Computed values

SevenNet-l3i5 (machine-learned potential) run on CuBiTe₂ (space group P3m1) finished: heat of formation = -0.04 eV/atom; vs experiment: CuBiTe2 (phase not stated): formation enthalpy = -61.3 kJ/mol (298 K, EMF)
r2SCAN run on Y₂Re₂AlSb (space group Amm2) finished: heat of formation = -0.33 eV/atom